At the GGA-PBEsol level, polar orthorhombic Hf0.5Zr0.5O2 whose cation sites are 12.5% Gd and 6.25% Ge, with 3.12% of the O sites vacant to compensate (stress-free, one quasi-random Hf13Zr13Gd4Ge2O62 cell) (remark: not checked against measurements; 4f levels left out) shows a computed band gap (counting any defect levels) of 3.44 eV. At the HSE06 on r²SCAN+rVV10 geometries level, BaSnO3 perovskite (stress-free, space group Pm-3m) (remark: not checked against measurements) shows a computed band gap of 2.63 eV. According to GGA-PBEsol, monoclinic (P21/c) ZrO2 (clamped to the polar phase's (011) plane at -2% biaxial strain, in its own lowest orientation) (remark: not checked against measurements) has a computed band gap of 3.87 eV. At the HSE06 on r²SCAN+rVV10 geometries level, GaN (wurtzite), Sc content 33.3% of all cation sites, adjacent basal planes filled in turn by Sc (stress-free, Ga32Sc16N48 cell, lowest unconstrained path found for polarization reversal in 48 formula units) shows a computed band gap (at the transition state) of 3.31 eV. According to DFT-LDA, wurtzite-structure AlN containing 12.5 at.% boron and 12.5 at.% yttrium relative to total cations (stress-free, one quasi-random Al36B6Y6N48 cell) (remark: the same calculation in HSE06 missed its lab check) has a computed band gap (counting any defect levels) of 2.56 eV. At the HSE06 on r²SCAN+rVV10 geometries level, tetragonal HfO2 (P42/nmc) (clamped to the polar phase's (001) plane at -3% biaxial strain, in its own lowest orientation) (remark: not checked against measurements) shows a computed band gap of 6.23 eV. At the r²SCAN+rVV10 level, tetragonal (P42/nmc) HfO2 with Al on 12.5% of the cation sites and compensating vacancies on 3.12% of the O sites, with the dopants filling adjacent cation planes in turn, normal to the polar phase's a axis (stress-free, Hf28Al4O62 cell) (remark: not checked against measurements; the tetragonal cell is distorted, and is tetragonal only on average) shows a computed band gap (counting any defect levels) of 4.90 eV. According to r²SCAN, Y:Hf0.5Zr0.5O2, monoclinic P21/c, with Y on 6.25% of cation sites, compensating V_O on 1.56% and uncompensated V_O on 3.12% of O sites (stress-free, one quasi-random Hf15Zr15Y2O61 cell) (remark: not checked against measurements; an electronic state is unsure) has a computed band gap (counting any defect levels) of 0.81 eV. At the r²SCAN level, m-phase Hf0.25Zr0.75O2 (P21/c), uncompensated V_O site fraction 6.25% (stress-free, one quasi-random Zr24Hf8O60 cell) (remark: not checked against measurements) shows a computed band gap (counting any defect levels) of 0.89 eV. At the HSE06 on r²SCAN+rVV10 geometries level, wurtzite-structure GaN containing 4.17 at.% magnesium and 4.17 at.% titanium relative to total cations (stress-free, one quasi-random Ga44Mg2Ti2N48 cell, lowest unconstrained path found for polarization reversal in 48 formula units) shows a computed band gap (at the transition state) of 3.24 eV. According to HSE06 on r²SCAN+rVV10 geometries, wurtzite GaN with Sc on 25% of the cation sites (stress-free, one quasi-random Ga36Sc12N48 cell, uniform polarization reversal through the layered hexagonal structure) has a computed band gap (at the transition state) of 2.81 eV. At the HSE06 on r²SCAN+rVV10 geometries level, Hf0.5Zr0.5O2:Ce (6.25 cat%) in the monoclinic P21/c phase (clamped to the polar phase's (111) plane at -1% biaxial strain, in its own lowest orientation, one quasi-random Hf15Zr15Ce2O64 cell) (remark: not checked against measurements; the monoclinic phase is strongly distorted) shows a computed band gap (counting any defect levels) of 4.15 eV. At the HSE06 on r²SCAN+rVV10 geometries level, polar orthorhombic (space group No. 29) ZrO2 with Y on 6.25% of cation sites, compensating V_O on 1.56% and uncompensated V_O on 1.56% of O sites (stress-free, one quasi-random Zr30Y2O62 cell, uniform polarization reversal with the polar and spacer layers swapping roles) shows a computed band gap (at the transition state) of 1.86 eV. According to HSE06 on r²SCAN+rVV10 geometries, rutile-structured TiO2 ((100) film strained 50% of the way to the lattice of RhO2, space group Pnn2) (remark: not checked against measurements) has a computed band gap of 3.42 eV. According to GGA-PBEsol, a perovskite cell of 8 CaTiO3 units with co-substitution of 1 Ca by La and 1 Ti by Ga (one quasi-random cell, stress-free, space group P1) (remark: not checked against measurements) has a computed band gap of 2.41 eV. At the HSE06 on r²SCAN+rVV10 geometries level, non-polar orthorhombic (Pbcn) HfO2 with N on 3.12% of the anion sites and compensating vacancies on 1.56% of the O sites (stress-free, Hf32O61N2 cell) (remark: not checked against measurements) shows a computed band gap (counting any defect levels) of 4.47 eV. At the HSE06 on r²SCAN+rVV10 geometries level, Gd-doped polar orthorhombic ZrO2 (Pca2₁) with Gd on 6.25% of cation sites and charge-compensating vacancies on 1.56% of O sites ((111) film at 0% biaxial strain, one quasi-random Zr30Gd2O63 cell, uniform polarization reversal through the tetragonal structure) (remark: 4f levels left out) shows a computed band gap (at the transition state) of 5.28 eV. At the GGA-PBEsol level, non-polar orthorhombic (Pbcn) HfO2 with W on 6.25% of the cation sites and compensating vacancies on 3.12% of the cation sites (stress-free, one quasi-random Hf29W2O64 cell) (remark: not checked against measurements) shows a computed band gap (counting any defect levels) of 2.97 eV. At the GGA-PBEsol level, monoclinic P21/c HfO2 co-doped with Y (12.5%) and Ta (12.5%) on the cation sublattice (stress-free, one quasi-random Hf24Y4Ta4O64 cell) (remark: not checked against measurements) shows a computed band gap (counting any defect levels) of 3.39 eV. At the HSE06 on r²SCAN+rVV10 geometries level, polar orthorhombic Hf0.5Zr0.5O2 whose cation sites are 12.5% Y and 6.25% Ti, with 3.12% of the O sites vacant to compensate (stress-free, one quasi-random Hf13Zr13Y4Ti2O62 cell, uniform polarization reversal with oxygen crossing the cation planes, through Pbcm) shows a computed band gap (at the transition state) of 4.67 eV. At the HSE06 on r²SCAN+rVV10 geometries level, the polar Pca2₁ phase of HfO2 with 6.25 cat.% Ce ((001) film at +2% biaxial strain, one quasi-random Hf30Ce2O64 cell, lowest unconstrained path found for polarization reversal in 32 formula units) shows a computed band gap (at the transition state) of 3.92 eV. At the HSE06 on r²SCAN+rVV10 geometries level, Ni-doped polar orthorhombic HfO2 (Pca2₁) with Ni on 9.38% of cation sites and charge-compensating vacancies on 4.69% of O sites (stress-free, one quasi-random Hf29Ni3O61 cell, uniform polarization reversal through the tetragonal structure) (remark: an electronic state is unsure) shows a computed band gap (at the transition state) of 4.01 eV. At the GGA-PBEsol level, anatase-type TiO2 containing 1 oxygen vacancy and 2 Ti-site Dy for every 8 formula units (lowest arrangement found, stress-free, space group P1) (remark: not checked against measurements; the anatase cell is probably only metastable; the anatase cell is partly reconstructed; 4f levels left out) shows a computed band gap of 2.80 eV. According to r²SCAN+rVV10, Lu-doped zinc-blende Al0.67Sc0.33N (12.5% of cations replaced) (stress-free, one quasi-random Al26Sc16Lu6N48 cell) (remark: the same calculation in HSE06 missed its lab check) has a computed band gap (counting any defect levels) of 2.93 eV.